Calculated properties

At the hybrid DFT (HSE06) level, Be2Zn5Hg3Te10 in Pm shows a computed Eg of 1.51 eV. At the HISS+SOC level, the (010) surface of Ag2SiSe3 in P21/c (3.4 Å film) shows an ionization potential of 6.39 eV. According to DFT (PBEsol), a slab model of the (001) surface of ZrAuAl2 (about 13 Å thick (on the ordered crystal's own axes)) has a DOS near EF (about ±0.2 eV) of 0.691 states/eV per atom. According to DFT (r2SCAN), orthorhombic ScCo2Mg in #63 has an ω_max(Γ) of the simulation cell of 336.0 cm⁻¹, a Poisson's ratio from the Hill-averaged bulk and shear moduli of 0.270, a longitudinal sound speed in the polycrystalline material of 6.027 km s⁻¹, a shear sound speed (polycrystalline) of 3.385 km s⁻¹ and a Debye temperature derived from elastic moduli of 464.5 K. At the hybrid DFT (HSE06) level, a substitutional N impurity at the O site (next to 2 Pt and 1 Ti) in tetragonal TiPtO4 in #109 (1 in 24) (remark: doubtful: it includes the strain energy of another functional's geometry) shows a ΔE_sub of 3.13 eV. According to PBEsol+DMFT, tetragonal YCoAl5 in #123 has a largest long-lived d-shell local moment in the paramagnetic state of 0.037 μB and a largest instantaneous d-electron local moment of 1.317 μB. At the r2SCAN+rVV10 level, a neutral Nb vacancy in Na3NbS2Se2 in Fmm2 (32-atom cell, from the pure elements) (remark: doubtful: it includes the strain energy of another functional's geometry) shows an energy of formation of 4.90 eV. At the N12 level, a neutral Zr vacancy (next to 3 N) in trigonal Zr4Sn2CN in #164 (32-atom cell) shows a DOS near EF (about ±0.4 eV) of 0.415 states/eV per atom.